According to r2SCAN+D3(BJ), cubic CaLa2O4 (calcium lanthanum oxide) (space group Fd-3m) has a total (electronic + ionic) dielectric constant of 16.7.
According to r²SCAN, Co2ZrGe2 (space group I4/mmm) (-0.8% biaxial strain in the (110) plane) has a volume of 14.2 Å³/atom.
According to r²SCAN, tetragonal intermetallic Ca2AgGa (space group P4/mmm) has a N(E) within ~0.2 eV of EF of 0.603 states/eV per atom, an unscreened plasma energy averaged over polarisation directions of 5.885 eV, an in-plane Drude plasma frequency of 6.023 eV, a Drude ħω_p (c-axis component) of 5.599 eV, a bulk resistivity × MFP, directional mean of 11.12 10⁻¹⁶ Ω m² and an ab-plane ρ × λ of 10.56 10⁻¹⁶ Ω m².
At the r2SCAN-L level, HfRhPdSn (space group F-43m) shows a N(E) within ~0.2 eV of EF of 0.578 states/eV per atom and an average electron speed at the Fermi level of 4.003 10⁵ m/s.
At the PBEsol level, orthorhombic Al5P3Sb2 (space group Imm2) (remark: without LO-TO splitting) shows a maximum zone-center phonon frequency (no LO-TO splitting) of 429 cm-1.
According to MACE-MPA-0 (machine-learned potential), A15 Fe has a softest optical mode frequency at q = 0 (negative if unstable) of 127.4 cm-1.
According to PBEsol, tetragonal intermetallic LaAu4ZnIn (space group I-4m2) (with the lattice vectors of SrAu4ZnIn) has a phonon-limited basal-plane resistivity at 300 K of 23.77 micro-ohm cm, a 300 K lattice-scattering resistivity along c of 28.56 micro-ohm cm, an electron-phonon coupling strength λ of 0.487 and an electron mean free path (EMFP) at 300 K of 6.464 nm.
According to PET-OMat-S (machine-learned potential), trigonal TiSiC2 (space group P3m1) (at p = 3 GPa) has a volume of 11.7 Å³/atom.
At the HSE06 level, tetragonal BeLiVO4 (beryllium lithium vanadium oxide) (space group I-4) (+2.25% isotropic strain within the (100) plane) shows a calculated lowest direct band-gap energy E_dir of 5.275 eV.
According to PBEsol, monoclinic Rb3La3S3Te2Se (space group Cm) (with the lattice vectors of K3La3S3Te2Se) (remark: without LO-TO splitting) has a maximum zone-center phonon frequency (no LO-TO splitting) of 225 cm-1.
At the HSE06 level, trigonal Ca3SSe2 (space group P-3m1) shows a calculated energy gap of 3.07 eV.
According to SOGGA, trigonal Hg2Be4S3Se3 (space group P3m1) (remark: doubtful) has a one-third of the trace of the high-frequency dielectric tensor of 7.353 and a mean long-wavelength refractive index of 2.712.
At the r²SCAN level, PbZn3Se2Te2 (space group Cm) shows a hole effective mass (harmonic mean over directions) of 0.666 m_0 and a Γ-point frequency of the computational cell's topmost phonon branch of 208.0 cm-1.
At the HSE06+D3(BJ) level, rhombohedral VSn2Se6 (vanadium tin selenide) (space group R-3) (remark: not the ground state; doubtful) shows a volume of 22.6 Å³/atom.
According to r²SCAN, monoclinic Cd2Sn2AsP2Sb (space group C2) (remark: doubtful: the gap is so narrow that the bands may be inverted) has a me* of 0.02 m_0.
According to PBEsol, tetragonal Al4NAs2Bi (space group I-4) has a softest optical mode frequency at q = 0 (negative if unstable) of 79.50 cm-1.